| compound | system | method | remark | infrared intensity (per cell, field normal to the surface) [km/mol] |
|---|---|---|---|---|
| β-Si3N4(0001) (NH2: 6.0 nm⁻², NH: 6.0 nm⁻²) | band of the rock of NH2 bonded to Si (3 modes per cell) at the reacting site after the step N-H* + Hf(MeCp)2Me(OMe) → N-Hf(MeCp)2(OMe)* + CH4, A_cell = 1.5 nm² | r2SCAN+rVV10 | not checked against measurements; the product may have lower forms | 2.9 |
| α-cristobalite SiO2(101) surface with 4.9 single silanol groups per nm² | band of the N-C stretch of CH3 bonded to N (mixed with the torsion of OH bonded to Si; C-C stretch of CH3 bonded to C; the lower in wavenumber of 2 such; one mode per cell) at the reacting site after the step O-H* + Hf(NEtMe)4 → O-Hf(NEtMe)3* + HNEtMe, A_cell = 1.6 nm² | r2SCAN+rVV10 | not checked against measurements; the product may have lower forms | 3.7 |
| OH-terminated amorphous InGaZnO4 (6.9 OH nm⁻²) | band of the bend of OH bonded to Ga and In (the higher in wavenumber of 2 such; one mode per cell) at the reacting site before the step O-H* + O-SiMe2(NMe2)* → (O)2SiMe2* + HNMe2 (earlier: SiMe2(NMe2)2 binds at O-H and loses NMe2 as HNMe2), A_cell = 1.2 nm² | r2SCAN+rVV10 | not checked against measurements; one small patch, and a learned potential made the glass | 0.9 |
| H/Si(001)-(2×1) | band of the Si-H stretch of SiH bonded to two Si and Sn (one mode per cell) at the reacting site after the step H* + H* → H2(g) (at neighbouring atoms of two dimers in one row (Si-H and Sn-H)), A_cell = 2.4 nm² | rev-vdW-DF2 | not checked against measurements; the product may have lower forms | 16 |